First-principles data

When the band of the O-H stretch of weakly hydrogen-bonded OH bonded to Si (the higher in wavenumber of 2 such; one mode per cell) at the reacting site before the step O-SiMe3* + Sn(NMe2)4 → O-Sn(NMe2)3* + SiMe3(NMe2) (earlier: SiMe3(NMe2) binds at O-H and loses NMe2 as HNMe2) on α-cristobalite SiO2(101) with 4.9 single silanols per nm² (1.6 nm² cell) is calculated with r2SCAN+rVV10 (remark: such values missed their lab check in r2SCAN+rVV10), the harmonic wavenumber is 3760 cm^-1 and the harmonic band position after H → D exchange is 2739 cm^-1.